First-principles data

* Ta₂Nb₂WSi₅ [R-3m, No. 166]: PBE mean atomic volume 16.8 Å³/atom
* Ta₃Nb₃C₂B₄ [P-3m1, No. 164]: r2SCAN mean atomic volume 11.8 Å³/atom